TiCoCu2 [#47], (110) surface plane, film thickness 8.7 Å by revPBE => theoretical energy gap 0.00 eV
Ge2CO2 [#119], 2D form, 1 ML by HSE06@PBE => VBM depth below vacuum 8.48 eV